Formula  Space group  Case  Method  Remark  Result  expt.
Pt<sub>4</sub>Ba<sub>2</sub>GeSb<sub>3</sub>  P-4m2  -  vdW-DF-cx  doubtful  DOS near E<sub>F</sub> (about ±0.2 eV) 0.576 states/eV per atom  -
CrFrS<sub>2</sub>  R-3m  up-up-down-down spin configuration  TASK  -  maximum local spin moment 3.278 μB  -
Co2Al3Ni3  Pm  -  r2SCAN+rVV10  -  net magnetization 0.37 μ_B/atom  -
HgCd<sub>3</sub>Se<sub>4</sub>  R3m  -  GW (G0W0 from r2SCAN)  -  calculated lowest direct band-gap energy E<sub>dir</sub> 0.802 eV  -
CoRuSc<sub>4</sub>  I422  under 6 GPa  MS-B86bl  -  DOS near E<sub>F</sub> (about ±0.2 eV) 0.939 states/eV per atom  -
Cu2Ge2PBi3  C2  -  hybrid DFT (HSE06)  -  calculated energy band gap 0.00 eV  -
CrMo<sub>4</sub>Si<sub>3</sub>  I4/mcm  under biaxial strain of -0.5% in the (100) plane  MACE-MPA-0 (machine-learned potential)  -  volume per atom 13.6 Å³ per atom  -
WTa<sub>2</sub>Hf<sub>3</sub>N<sub>6</sub>  P3m1  -  r2SCAN-L  -  DOS near E<sub>F</sub> (about ±0.4 eV) 0.324 states/eV per atom  -
Al<sub>2</sub>Ge<sub>2</sub>TeSe  P2/m  -  rev-vdW-DF2  -  directional harmonic mean hole mass ⟨1/m<sub>h</sub>*⟩⁻¹ 0.243 m_0  -
Mn<sub>3</sub>Ta<sub>2</sub>Hf  P4/mmm  -  DFT (r2SCAN)  doubtful: the cells may be in different spin or electronic states, so their differences needn't come from the stated change  DOS near E<sub>F</sub> (about ±0.4 eV) 0.683 states/eV per atom  -
As4Te3  R-3m  +1.6% biaxial strain in the (0001) plane  M06-SX  -  DOS near E<sub>F</sub> (about ±0.2 eV) 0.043 states/eV per atom  -
C<sub>4</sub>H<sub>12</sub>F<sub>4</sub>O<sub>2</sub>Se<sub>2</sub>Sn<sub>2</sub>  P-1  under 0.5 GPa  rVV10  -  effective mass of electrons 1.24 m_0  -
ZnPt<sub>5</sub>Fe<sub>2</sub>  I4/mmm  antiferromagnetic order between adjacent (001) planes  hybrid DFT (HSE06)  -  calculated energy band gap 0.00 eV  -
Cs2MoCl4IBr  I4mm  -  DFT (r2SCAN)  -  formation energy from the elements -1.59 eV per atom  -
bixbyite Y<sub>2</sub>O<sub>3</sub>  -  -  hybrid DFT (HSE06)  -  calculated lowest direct band-gap energy E<sub>dir</sub> 5.687 eV  band gap = 5.6 eV (approximate)
Al<sub>4</sub>Pt<sub>5</sub>PdCa<sub>2</sub>  Cmmm  -  HSEsol  -  volume per atom 17.3 Å³ per atom  -
NaLi<sub>2</sub>Ba<sub>3</sub>SbBi<sub>2</sub>  Ima2  -  DFT (r2SCAN)  doubtful: it includes the strain energy of another functional's geometry  formation energy from the elements -0.99 eV per atom  -
SnAl<sub>2</sub>PtO<sub>6</sub>  R3  -  DFT-PBEsol  without LO-TO splitting  ω<sub>max</sub>(Γ) 653 cm⁻¹  -
2H-CuGaO2  P63/mmc  +2% uniaxial strain along [0001], other dimensions held  DFT-PBEsol  -  static dielectric constant 10.8  -
Cd3Hg2ZnTe6  P3m1  -  DFT (r2SCAN)  without LO-TO splitting  ω<sub>max</sub>(Γ) 178 cm⁻¹  -
Hf3CoNi2Si3  P3m1  -  DFT-PBEsol  -  formation energy from the elements -0.51 eV per atom  -
C<sub>9</sub>H<sub>7</sub>N<sub>3</sub>  P-1  -  HSE06+D3(BJ)  doubtful  directional harmonic mean hole mass ⟨1/m<sub>h</sub>*⟩⁻¹ 4.684 m_0  -
Sn<sub>3</sub>Cu<sub>7</sub>Co<sub>2</sub>  Imm2  -  DFT-PBEsol  -  volume per atom 13.3 Å³ per atom  -
V<sub>3</sub>PO<sub>7</sub>  R3m  all spins aligned parallel  hybrid DFT (HSE06)  -  net magnetization 0.55 μ_B/atom  -